Calculated properties

## fluorinated monoclinic ZrO2(001), with 7.5 bridging F per nm², recoil ejection of Zr from the surface, kick along the outward normal to the Zr atom, which has 4 Zr-O and 2 Zr-F bonds to the surface and lies 1.14 Å below the highest atom, 1.07 nm² cell at 0 K, one trajectory after a recoil of 13.94 eV
r2SCAN molecular dynamics results
ΔPE at 9.81 fs: 1.93 eV
ΔPE at 21.28 fs: 3.73 eV
ΔPE at 34.53 fs: 5.34 eV
ΔPE at 47.63 fs: 6.89 eV
ΔPE at 68.25 fs: 8.97 eV
ΔPE at 98.56 fs: 9.45 eV

## β-Si3N4(0001) with 6.0 NH2 and 6.0 NH per nm², band of the N-H stretch of weakly hydrogen-bonded NH bonded to two Si (one mode per cell) at the reacting site after the step N-H* + SiCl4 → N-SiCl3* + HCl, 1.5 nm² cell
r2SCAN+rVV10 results
remark: such values missed their lab check in r2SCAN+rVV10; the product may have lower forms; rough for a hydrogen-bonded group
anharmonic frequency (Morse estimate): 3318 cm⁻¹

## Li-doped Σ5 (210)[001] symmetric tilt grain boundary of bcc Mo, substitutional for Mo in the GB plane, 0.89 nm² per solute
r2SCAN results
remark: this method missed its lab check
impurity segregation energy with respect to the substitutional position in bulk Mo (negative = attractive): -0.56 eV

## one C atom on free-standing monolayer 1H-WSe2 with two Se vacancies, one in each face and as close as they can be
RPBE-D3(0) on r2SCAN+rVV10 geometries results
remark: r2SCAN+rVV10 missed the one such barrier measured; bonds of the sheet break open; partly strain, at r2SCAN+rVV10's lattice constant
transition-state energy for permeation relative to the free atom: -7.50 eV

## cubic Ru-Al compound RuAl in Pm-3m, no. 221, vacancy-mediated migration of Sc, starting from Sc_Ru + V_Ru, lowest-energy pair with Sc moved to the Al site
PBEsol on r2SCAN geometries results
remark: not checked against measurements; an upper bound; activation energies built on it missed their lab check
migration energy for three-dimensional diffusion: 2.28 eV
highest transition-state energy among the impurity hops, referenced to the ground-state impurity–vacancy complex: 1.65 eV

## amorphous In-Ga-Zn oxide (In:Ga:Zn = 1:2:1), hydroxyl's H at interstitial H (charge -1; with two electrons trapped on metals)
LAK on r2SCAN geometries results
remark: such values missed their lab check, which had only other elements; a learned potential made the glass; some sites may ionize in a larger cell; most sites include a lasting rearrangement of the glass; most sites are probably less stable than at charge +1
²H nuclear quadrupole coupling constant C_Q for H on O coordinated to 2 In and 1 Ga (mean absolute value, 5 sites): 0.246 MHz

## β-Ga2O3, Fe_Ga-Mg_Ga complex, charge 0, spin 2, on the Ga site with 6 O at a mean 2.00 Å and the Ga site with 6 O at a mean 2.00 Å, about C1 symmetry, nucleus: O with 2 Ga at 1.83 to 1.84 Å and 1 Fe at 1.97 Å, 1.97 Å from the atom with the most spin
DD-PBE0 on HSE06 geometries results
isotropic hyperfine parameter a for ¹⁷O: -24.0 MHz
¹⁷O anisotropic HFCC A_aniso (A∥ = A_iso + 2A_aniso): -3.14 MHz
oxygen-17 quadrupole coupling constant (QCC): 5.93 MHz
spin-up minus spin-down electron count in the atom's Voronoi cell: 0.132 electrons

## cubic nickel silicide Ni3Si in Pm-3m, no. 221, vacancy-mediated migration of Hf, starting from Hf_Ni + V_Ni, lowest-energy pair with Hf moved to the Si site
RPBE on r2SCAN geometries results
remark: not checked against measurements; the host rearranges differently round the pair and the lone vacancy
impurity–vacancy binding energy (positive if attractive): 0.45 eV